- migration of the N atom deeper into Ru at its (10-11) surface, 7 N adatoms per cell (10.6 per nm²), the least tightly bound one going from its lowest-energy adsorbed state to its lowest-energy absorbed state up to 2.15 Å deep, the rest staying on the surface: rev-vdW-DF2 (remark: not checked against measurements; metastable, as a structure with two adatoms bonded lies lower; the highest saddle may be that of a move along the surface) Ea (overall, without ZPE) 1.42 eV, ZPE correction to the activation energy 0 eV, pre-exponential factor at 300 °C 4.5e+12 s⁻¹
- β-ZrF4(100) with one extra ZrF4 unit, ligand transfer F* + HBr → Br* + HF, which hands Br to the added Zr atom (originally bonded to 6 F), simulation cell with a 1.54 nm² cross-section parallel to the surface: rev-vdW-DF2//r²SCAN+rVV10 (remark: r2SCAN+rVV10 missed its lab check on barriers; a more strongly bound state lies off this path) effective barrier including desorption, defined as the largest rise from any state to a later state 0.71 eV
- fluorinated α-Al2O3(0001), θ(F) = 10.2 nm⁻², ligand transfer F* + SnCl4 → Cl* + SnFCl3, which hands Cl to a top Al atom (originally bonded to 2 O and 2 F), simulation cell with a 1.37 nm² cross-section parallel to the surface: rev-vdW-DF2//r²SCAN+rVV10 (remark: r2SCAN+rVV10 missed its lab check on barriers; a higher saddle may lie on the way; no saddle was found; the barrier from the intact adsorbed state is unknown; the starting site has a lower form) effective barrier including desorption, defined as the largest rise from any state to a later state 0.86 eV
- S in-diffusion at Si-terminated C54 TiSi2(111), axes a < b < c, 1.5 S atoms/nm², from the most stable surface site to the most stable site at most 2.15 Å below the surface: RPBE on rescaled rev-vdW-DF2 geometries (remark: not checked against measurements; the clean surface is partly reconstructed; the saddle leads to a state with a displaced host atom) Ea (overall, without ZPE) 3.57 eV
- hydroxylated monoclinic-phase HfO2(-111) slab with 2.3 on-top OH, 2.3 bridging OH and 2.3 H2O per nm², reaction O-H* + ZrCp(NMe2)3 → O-Zr(C5H5)(NMe2)2* + HNMe2 (first ligand exchange), cell cross-section 1.31 nm² parallel to the surface: ωB97M-V//r²SCAN+rVV10 (remark: r2SCAN+rVV10 missed its lab check on barriers; includes a rearrangement after desorption) energetic span of the reaction path, desorption included (largest rise from any state to a later one) 0.17 eV
- α-AlF3(01-12) at its fivefold-coordinated site, ligand transfer F* + AlCl(CH3)2 → Cl* + AlF(CH3)2, which hands Cl to a top Al atom (originally bonded to 5 F; already with 1 Cl in place of as many F), simulation cell with a 1.92 nm² cross-section parallel to the surface: RPBE//r²SCAN+rVV10 (remark: r2SCAN+rVV10 missed its lab check on barriers; a lower path may exist; a more strongly bound state lies off this path; other bonds change too; the ligand ends on another atom; the products lie above the transition state; the saddle covers only part of the step; the saddle may be that of another motion) effective barrier including desorption, defined as the largest rise from any state to a later state 0.89 eV